Q: What does PET-OMat-S (machine-learned potential) give for monoclinic Mn2Ga2AlIn [#8]?
A: The polycrystalline transverse sound velocity is 3.049 km s⁻¹ and the θ_D from elastic constants is 388.9 K.